With r2SCAN, we obtain for a (001) slab of RaSiSe3 (Pnma) an ionization energy of 5.11 eV.

With r2SCAN, we obtain for LiSn4Se8 (R-3m) a bulk modulus of 34 GPa.

Calculations on BaPd2P2 (P4/mmm) with r2SCAN yield an E_form of -0.90 eV atom⁻¹.

Calculations on SrCu9In2 (P4/mbm) with r2SCAN yield an E_form of -0.09 eV atom⁻¹.